Calculated properties

Crystal & Symmetry & Functional & Hyperbolic bandwidth [eV] & CIELAB chroma & CIELAB L* & Redness (a*) & Colour coordinate b* & Smallest eigenvalue of the plasma frequency tensor [eV] \\
\hline
Cu2 Pt5 Sn1 & Pbam & r²SCAN & 0.00 & 6 & 85 & 0.00 & 6 & 3.60 \\
CdSn2As2 & I41/amd & r2SCAN+rVV10 & 0.00 & 6 & 65 & 2 & -6 & 1.35 \\
La3 N1 Si1 & Pnma & r2SCAN+rVV10 & 0.00 & 5 & 74 & -2 & 5 & 2.20 \\
Co7 Fe3 & C2/m & r2SCAN+rVV10 & 0.00 & 1 & 77 & 0.00 & 1 & 7.21 \\
Bi3 P1 S2 & C2/c & r2SCAN+rVV10 & 0.00 & 7 & 81.3 & -2 & -7 & 4.34 \\
C14 NbCr$_{2}$ & - & r²SCAN & 0.00 & 2 & 83.2 & -1 & -1 & 2.95 \\
Ge8 Pd21 & I4$_{1}$/a & r2SCAN+rVV10 & 0.00 & 4 & 80 & 1 & 4 & 2.09 \\
C3 Hf4 & C2/m & r2SCAN+rVV10 & 0.00 & 2 & 71 & 1 & 2 & 2.73 \\
Pt2GaSb & Pmn21 & r2SCAN+rVV10 & 0.00 & 3 & 79 & -2 & 2 & 4.05 \\
Ge1 Mn2 Ni5 & Pbam & r²SCAN & 0.00 & 2 & 81 & 2 & 1 & 3.68 \\
Ca4MgSn3 & I4/mcm & r2SCAN+rVV10 & 0.07 & 4 & 75.9 & -4 & 1 & 1.93 \\
HfTa3C2 & P-3m1 & r²SCAN & 0.00 & 3 & 74.2 & 1 & 3 & 2.83 \\